Simulation summary

compound	system	method	remark	result
interstitial Cl near the interface of HfO2/SiO2 on Si(001) (model 2)	1.7 Å into the amorphous SiO2 from interface 4, the lower (001) face of Si against SiO2, bonded to 1 Si at charge +1, bonded to 1 Hf + 1 Si at charge -1	r2SCAN	one site in one model; its rebonding leaves an atom further out short of a bond; not converged with the cell's size; the same calculation in HSE06 missed its lab check	Fermi energy relative to the Si VBM at which charge states +1 and 0 are equally stable 0.09 eV
Si dangling bond backed by N_2O, with added S, in the interface region of Si4O5N2 on a Si(001) substrate	d_int = 1.9 Å (in a-Si4O5N2, from interface #1)	HISS	one site in one model; a lower structure may be missing; the same calculation in HSE06 missed its lab check	Fermi energy relative to the Si VBM at which charge states 0 and -1 are equally stable 0.72 eV